Simulation summary

With HSE06+D3, we obtain for ordered MoSe₁.₇₅S₀.₂₅ (R3m) a calculated direct band gap of 1.894 eV. With SevenNet-0 (machine-learned potential), we obtain for PdNb₄Ta₅ (P4/mmm) a second-order elastic constant C44 of 11.27 GPa, a Poisson's ratio (Hill) of 0.456, a longitudinal wave velocity of the polycrystalline aggregate of 4.125 km/s, a polycrystalline transverse sound velocity of 1.171 km/s and a ΘD (elastic) of 151.8 K. Calculations on v_N (q = 0) (site 5 of 5) in Ga₆N₅Sb (Pm) (24-atom cell, from the pure elements) with r2SCAN+SOC (remark: doubtful) yield a ΔEf of 2.07 eV. Calculations on ZnCuPd₃ (Cmcm) with WC (remark: doubtful) yield a density of states within about 0.2 eV of the Fermi energy of 0.456 states/eV per atom. Calculations on Al₃Mo₂V₂ (R3̄m) with PET-OMAD-S (machine-learned potential) yield an E_f of -0.15 eV/atom. Calculations on Ge_Ga in Al₅GaAs₆ (P4̄m2) (1 in 4) with RS-DDH yield a calculated largest eigenvalue gap in the neighborhood of the Fermi level of 1.068 eV and a calculated HOMO-LUMO energy gap ΔEHL of 0.000 eV. With r2SCAN+D3(BJ)-ATM, we obtain for the (11-20) surface of InGa3AsSb3 (R3m) (10.8 Å film) a CBM depth below vacuum of 4.04 eV. Calculations on v_Ca (q = 0) (site 2 of 2) in AgYCa₂Se₄ (P2/m) (32-atom cell, from the pure elements) with DFT (r2SCAN) (remark: doubtful) yield a ΔEf of 5.62 eV. Calculations on the (010) surface of Sc6PAs5 (C2/m) (11.4 Å film) with hybrid DFT (HSE06) yield a WF of 4.28 eV. With hybrid DFT (HSE06), we obtain for P_O (3-fold site) in WZn₂O₄ (C2/c) (1 in 16) (remark: doubtful: it includes the strain energy of another functional's geometry) a ΔE_sub of 5.41 eV. Calculations on AlCu₂Ni₃ (P3̄m1) with hybrid DFT (HSE06) yield a density of states within about 0.4 eV of the Fermi energy of 0.416 states/eV per atom. With PET-MAD-S 1.6+D3(BJ) (machine-learned potential), we obtain for v_Sn (q = 0) (site 1 of 3) in Sn₃GeSSe₇ (P3m1) (48-atom cell, from the pure elements) a ΔEf of 2.68 eV. Calculations on Pb_Ge in alpha-cristobalite GeO₂ (P4₁2₁2) (1 in 8) with hybrid DFT (HSE06) yield a ΔE_sub of 3.79 eV. With DFT-PBEsol, we obtain for As_Te (site 2 of 3) in Cd₂Mg₂SeTe₃ (C2) (1 in 12) (remark: doubtful: the moment doesn't fit the electron count, so bands are partly filled on this k-mesh) a cell spin magnetic moment of 0.657 μ_B and a largest local magnetic moment (spin contribution) of 0.157 μ_B. Calculations on v_Mg (q = 0) (next to 3 S and 1 Se) in Cd₂Mg₂S₃Se (R3m) (32-atom cell) with DFT (r2SCAN) (remark: doubtful: the moment doesn't fit the electron count, so bands are partly filled on this k-mesh) yield a cell spin magnetic moment of 1.556 μ_B and a largest local magnetic moment (spin contribution) of 0.345 μ_B. Calculations on the (001) V₂O₃ surface (C2/m) (12.9 Å film) with HISS (remark: doubtful) yield a CBM depth below vacuum of 3.90 eV. Calculations on the (110) Mo₄W₃ surface (C2/m) (4.3 Å film) with DFT (r2SCAN) yield a density of states within about 0.2 eV of the Fermi energy of 1.035 states/eV per atom. Calculations on the (112̄0) Ni₂ZrLaGe₂ surface (P3̄m1) (4.2 Å film) with DFT (r2SCAN) yield a γ_surf of 1.58 J/m². Calculations on O_N (site 1 of 4) in ordered Zr₀.₃₇₅Ti₀.₆₂₅N (R3̄m) (4.17% O) with DFT (r2SCAN) yield a cell length a of 3.094 Å, a unit cell dimension c of 60.62 Å, an average distance from the dopant site to its 6 nearest neighbors of 2.300 Å and a change in average atomic volume of 0.176 %. With PET-OMat-S (machine-learned potential), we obtain for AlPd₅CuLa₂ (Cm) a ΘD (elastic) of 235.2 K. With hybrid DFT (HSE06), we obtain for MgHgTe2 (Pmn21) an E_f of -0.65 eV/atom. With DFT-PBEsol, we obtain for La3Rh2PtSn3 (P-62m) a lowest Γ-point phonon frequency excluding acoustic modes (imaginary reported as negative) of 73.92 cm⁻¹. With DFT-PBEsol, we obtain for ordered NaSe₀.₂₅S₀.₇₅ (P3m1) a volume of 22.3 Å^3/atom. Calculations on v_La (q = 0) in ZnMn₃La₂Ge₄ (P4̄m2) (30-atom cell) with DFT (r2SCAN) yield a density of states within about 0.4 eV of the Fermi energy of 0.380 states/eV per atom, a spin polarization ratio near the Fermi energy of -24.40 %, a cell spin magnetic moment of 35.06 μ_B and a largest local magnetic moment (spin contribution) of 3.996 μ_B. Calculations on Snᵢ (q = 0) in SnCu₆O₈ (Fm3̄m) (30-atom cell) with PBEsol+DMFT yield a maximum dynamically screened moment of a d shell in the paramagnetic state of 0.810 μ_B and a max. d-shell μ_inst of 0.954 μ_B. With DFT (r2SCAN), we obtain for Mn_Ir (4-fold site) in PtIr₃Ca₂Si₄ (C222) (1 in 9) a ΔE_sub of 1.22 eV. Calculations on a neutral Sn-on-Ir antisite (site 2 of 3) in Ca2Ir4Ga3Sn (P-4m2) (30-atom cell) with DFT (LDA) yield a density of states within about 0.4 eV of the Fermi energy of 0.443 states/eV per atom. Calculations on the (001) Pd₄Cr surface (I4/m) (5.8 Å film) with hybrid DFT (HSE06) (remark: not the ground state) yield a calculated band-gap energy of 0.00 eV. Calculations on Al_Sn (site 2 of 4) in Sn₇Ru₂La₃ (P2/m) (1 in 14) with r2SCAN+SOC yield a density of states within about 0.4 eV of the Fermi energy of 0.596 states/eV per atom. Calculations on Sn substituting for Sb in Na2ScSbSe4 (P2/m) (1 in 4) with DFT (r2SCAN) yield a cell length a of 7.037 Å, a b of 4.010 Å, a unit cell dimension c of 7.281 Å, an average distance from the dopant site to its 6 nearest neighbors of 2.842 Å and a change in average atomic volume of -0.349 %. With DFT (LDA), we obtain for the (010) surface of Sn3GeSi2 (Cm) (8.5 Å film, hydrogen-capped) a calculated band-gap energy of 1.05 eV. Calculations on the (100) RbCsSb₂S₄ surface (C2) (11.8 Å film) with hybrid DFT (HSE06) yield a CBM depth below vacuum of 2.55 eV.